When MoSe2 (6 ML, layer sequence AbA BcB AbA BcB AbA BcB) (sites lettered from the bottom, anions in capitals) is calculated with rev-vdW-DF2 with spin-orbit coupling (remark: not checked against measurements), the layer-projected weight of the conduction band minimum (CBM) on layer 5 from the bottom is 20 % and the layer-projected weight of the conduction band minimum (CBM) on layer 6 from the bottom is 6 %.